DFT results

Task: estimate the PBE result for 4H-ZnS in P6_3mc (started as P63mc (form 2)) (remark: doubtful: it includes the strain energy of another functional's geometry).
Answer: ΔE relative to P63mc (form 1) 0.59 meV atom⁻¹

Q: What does LDA give for 6H-SiC in P6_3mc (started as P63mc (form 2)) (remark: doubtful: it includes the strain energy of another functional's geometry)?
A: The ΔE relative to P63mc (form 1) is -0.23 meV atom⁻¹.